First-principles data

Task: estimate the LAK ΔSCF on r²SCAN geometries result for an In atom (with a share of the trapped electrons; neighbours O at 2.03, 2.14 and 2.19 Å; nearest metal Ga at 2.53 Å; 3.4 Å from the defect) at interstitial H (charge -1; as a hydroxyl; nearest metals Ga at 2.5 Å, Ga at 2.7 Å, In at 2.7 Å, In at 2.7 Å and Zn at 2.8 Å) in amorphous InGaZnO_x (In/Ga/Zn molar ratio 1/4/1) (remark: not checked against measurements; a learned potential made the glass; metals trap two of the electrons, and in HSE06 such forms are almost never as stable as charge +1; includes a lasting rearrangement of the glass; without the cell's charged background, about 0.2 eV higher per unit of positive charge).
Answer: indium 3d core-level binding energy minus its mean value in the film without defects -0.23 eV

Task: estimate the r²SCAN with HSE06 band edges result for Fe on Al's site in InAlP2 in P-4m2 (with the pure elements as reservoirs) (remark: not checked against measurements).
Answer: defect formation energy at mid-gap 1.99 eV and energetically most favorable charge state, Fermi level halfway between VBM and CBM -1 e

Task: estimate the DD-RSH-CAM result for Sr on Y's site in YAG (Y3Al5O12) in Ia-3d (remark: a charge may not be stable; this method missed its lab check on levels).
Answer: ZPL position for electron capture by a center of charge 0 5.96 eV, Franck-Condon shift dFC for capture of an electron by a center of charge 0 1.45 eV, average vibrational quantum for electron capture by a centre of charge 0 68 meV, Huang–Rhys factor (lower bound) for electron capture in the 0 charge state 21.4, classical NMP barrier (e⁻ capture, initial charge state 0) 3.48 eV and PL peak position for radiative electron capture by the 0 charge state 4.50 eV

Q: What does TASK on r²SCAN geometries give for Cl-doped α-Ga2O3 (space group R-3c), 1.04% Cl on the O sublattice, 6.5×10²⁰ cm⁻³ (periodic neutral impurities, r2SCAN lattice of the undoped host, spin-orbit coupling neglected) (remark: the same calculation in HSE06 missed its lab check)?
A: The calculated change in Eg on adding as many electrons to the undoped host in jellium is -0.018 eV, the electron optical effective mass (undoped host, same electron concentration, jellium background) is 0.387 m0 and the unscreened plasma energy ħω_p of the undoped host at the same electron density in jellium is 1.52 eV.

Task: estimate the PBE0-D3(BJ)/SMD//B3LYP-D4 result for HF-induced splitting of GeH2(SiH3)-SiH3 (SiGe model cluster) at its Ge–Si bond under aqueous conditions (direct mechanism with no adduct intermediate, 6 additional explicit waters, etchant concentration 1 mol/L) (remark: this method missed its lab check; the change with temperature is unreliable; ωB97M-V's barriers for Ge and SiGe are far above those from measured etch rates).
Answer: log10 of the per-bond transition state theory rate in s⁻¹ at 80 °C in 1 M etchant -13.8

Task: estimate the ωB97M-V/C-PCM//B3LYP-D4 result for Si–H oxidation in Si(SiH3)(OH)2–H (Si cluster model) by CH3CO3H(aq) (microsolvated by 3 additional H2O, c(etchant) = 1 mol/L, oxidation in multiple steps) (remark: this method missed its lab check).
Answer: free energy of the adduct intermediate relative to the isolated reactants at 25 °C 60.9 kJ mol⁻¹ and TS2 free energy at 25 °C referenced to infinitely separated reactants (H-O bond making, Si-H and O-O bond breaking) 108.4 kJ mol⁻¹

Q: What does ωB97X-D3(BJ) give for the gas-phase ligand exchange HfF4 + BBr3 → HfBrF3 + BBr2F?
A: The length of the first reactant's hafnium–fluorine bond undergoing reaction is 1.90 Å, the MBO(Hf–F) for the reacting bond in the first reactant is 0.98, the Hirshfeld partial charge on the Hf atom of the first reactant is 1.07 e, the separation between the B and Br atoms of the second reactant's reacting bond is 1.89 Å, the B–Br Mayer bond order in the second reactant (reacting bond) is 1.38 and the q(B) (Hirshfeld, second reactant) is 0.09 e.

Q: What does r2SCAN give for B trapped at a vacancy in Ta in Im-3m (B next to 9 Ta, including the vacancy's formation, B taken from α-rhombohedral B) (remark: not checked against measurements)?
A: The solution energy without ZPE correction is 1.83 eV.

Q: What does PBEsol give for the band of the Hf-O stretch of OH bonded to Hf (mixed with the motion of the slab's own bonds; the higher in wavenumber of 2 such; one mode per cell) at the reacting site after the step Hf-O-H* + SiH(NMe2)3 → Hf-O-SiH(NMe2)2* + HNMe2 (earlier: HfCl4 binds at O-H and loses Cl as HCl, then H2O replaces the grafted group's Cl with OH, releasing HCl (three times)) on (101) surface of α-cristobalite SiO2 with 4.9 Q³ silanols/nm² (cell area 1.6 nm²) (remark: such values missed their lab check in r2SCAN+rVV10; the product may have lower forms; less sure, as it couples to atoms that were held)?
A: The harmonic frequency is 662 1/cm.

Q: What does PBEsol give for a single Cr adatom on Au(100) (remark: the same calculation in r2SCAN+rVV10 missed its lab check on metal adatoms)?
A: The energy change on adsorbing an isolated atom on the surface (negative if bound) is -3.208 eV.

Q: What does r²SCAN on HSE06 geometries give for a vanadium atom occupying a titanium lattice site in anatase TiO2 (charge 0, spin 1/2, about Cs symmetry, nucleus: O with 2 Ti at 1.91 to 1.97 Å and 1 V at 1.95 Å, 1.95 Å from the atom with the most spin, mean of 2 alike) (remark: in a test radical the isotropic part was over 25% off the all-electron value)?
A: The isotropic hyperfine parameter a for ¹⁷O is -0.70 MHz and the anisotropic part b of the ¹⁷O hyperfine interaction (A∥ = a_iso + 2b) is -3.25 MHz.

Task: estimate the r²SCAN+rVV10 result for the reaction La-O + H2 → La-H + H-O of one molecule with one La-O bond in a-LaAlO3 (single 2.4 Å bond chosen for low ETS, 7 O around the attacked La, 1 Al and 2 La around the leaving O, whose other bonds make 102° and 125° with this one) (remark: this method missed its lab check on reaction energies; a learned potential made the glass; other bonds change too; the search is unsure in glasses with a metal).
Answer: Gibbs free energy of reaction at 25 °C with each gas at 1 bar 0.53 eV, Gibbs free energy of reaction at 400 °C with each gas at 1 bar 1.04 eV and Gibbs free energy of reaction at 900 °C with each gas at 1 bar 1.72 eV

Task: estimate the r²SCAN on r²SCAN+rVV10 geometries result for an O atom (bonded to Ru; one of 2 alike) of intact adsorbed RuO4 on Si0.5Ge0.5(100) slab with one Si-bound OH and one Ge-bound H per dimer, alternating between the two sides of the row (surface coverage 0.82 nm⁻²) (remark: one random arrangement of the alloy; at best metastable, as a reacted form is lower; a bond of the surface opens).
Answer: ground-state Bader charge of O -0.62 e

Task: estimate the r2SCAN result for interstitial hydrogen near the SiO2-on-Si0.5Ge0.5(001) interface, Si0.5Ge0.5 strained to Si (on the a-SiO2 side, 0.9 Å from interface 2, bonds: 1 O at charge +1, 1 Si at charge -1) (remark: one site in one model; its rebonding leaves an atom further out short of a bond; the same calculation in HSE06 missed its lab check).
Answer: effective correlation energy U_eff at charge state 0 0.30 eV

Task: estimate the binary-encounter-Bethe (BEB) theory on G0W0 levels//ωB97X-D3(BJ) result for gaseous Co(CO)2(NO)(SMe2) (name: dicarbonyl(dimethyl sulfide)(nitrosyl)cobalt) (remark: not checked against measurements; spin-contaminated).
Answer: total EI cross section (8 eV) 0.0542 Å², total EI cross section (10 eV) 0.665 Å², total EI cross section (12 eV) 1.50 Å², total EI cross section (15 eV) 2.95 Å², total EI cross section (20 eV) 7.15 Å² and total EI cross section (30 eV) 14.1 Å²

Q: What does r²SCAN+rVV10 give for NH2 on AlN(10-10) with every top Al capped by one OH and every top N capped by one H (coverage 1.08 × 10¹⁴ cm⁻², molecular state) (remark: not checked against measurements; the surface is metastable, as it has a lower form)?
A: The ΔE_ads (negative means binding) is -0.42 eV.